Computed values

Calculations on Ge$_3$Si$_{13}$ (R3m, #160) (with the lattice vectors of Sn$_3$Si$_{13}$) with HSE06 yield a calculated E$_g$^dir of 1.616 eV.
With r²SCAN+D3(BJ), we obtain for GaAlN2 (P63mc) a calculated E$_g$^dir of 3.196 eV.